A neutral O vacancy (next to 1 In and 2 Sc) in Sc2IrInO8 (Cmmm) (24-atom cell) was studied in r²SCAN, where its mean outward shift of the defect site's first shell of neighbours equals 0.290 Å and its largest shift of a host atom equals 0.394 Å.
Ti3CoS6 (R-3) was studied in PBEsol, where its volume equals 15.6 Å³/atom.
Within rVV10, InGaSeTe (P6_3mc) is found to have an elastic constant C44 of 7.55 GPa and a Poisson's ratio (Hill average) of 0.285.
Within HSE06, the (100) surface of Ti5In2Bi (I4/mmm) (8.4 Å film) (remark: doubtful: it includes the strain energy of another functional's geometry) is found to have a surface energy of 1.41 J/m2.
A neutral vacancy on the oxygen sublattice (VO) in Ru2BiO6 (P-31m) (27-atom cell) was studied in optPBE-vdW, where its density of states within about 0.4 eV of the Fermi level equals 0.716 states/eV per atom.
Within PBEsol, InAl4P5 (I-4) is found to have a volume of 21.3 Å³/atom.
Iron incorporated on the magnesium sublattice (FeMg) in magnesium acetylide (MgC2) (P4_2/mnm) (1 in 16) was studied in LDA (remark: doubtful: it includes the strain energy of another functional's geometry), where its substitution energy equals 2.49 eV.
Within r²SCAN, a neutral H interstitial in CaInAlS4 (Cmcm) (28-atom cell, from the pure elements) is found to have a defect formation energy of 1.35 eV.
Within HISS, the (11-20) surface of Cu6Al (R-3m) (5.2 Å film) (remark: doubtful) is found to have a work function of 4.17 eV.
Within HSE06, Bi substituting for Sn in YRh3Sn2 (P6mm) (1 in 12) is found to have a density of states within about 0.4 eV of the Fermi level of 0.233 states/eV per atom.
Bismuth incorporated on the sulfur sublattice (BiS) (next to 1 Sb) in a sheet of SbS2 (1 in 20) was studied in BLYP+D3, where its net spin moment of the cell equals 1 μB and its largest spin moment on one atom equals 0.224 μB.
Zinc incorporated on the magnesium sublattice (ZnMg) in Ca3MgO4 (Pmmm) (1 in 4) was studied in HSE06 (remark: doubtful: it includes the strain energy of another functional's geometry), where its substitution energy equals 2.48 eV.
Within MACE-MPA-0 (machine-learned potential), CsK2OsO4 (I-4m2) is found to have a shear modulus (Hill average) of 9.08 GPa, a Young's modulus (Hill average) of 24.79 GPa, an elastic constant C11 of 52.14 GPa, an elastic constant C12 of 48.29 GPa, an elastic constant C13 of 20.49 GPa and an elastic constant C33 of 28.38 GPa.
Within r²SCAN, the (101) surface of NiCuIn4 (P4/mmm) (7.1 Å film) is found to have a density of states within about 0.2 eV of the Fermi level of 0.497 states/eV per atom.
Strontium incorporated on the ruthenium sublattice (SrRu) in RuSn2 (I4/mcm) (1 in 8) was studied in PBEsol, where its substitution energy equals 1.02 eV.
Within BEEF-vdW, NbWC2 (Imm2) is found to have a density of states within about 0.4 eV of the Fermi level of 0.522 states/eV per atom.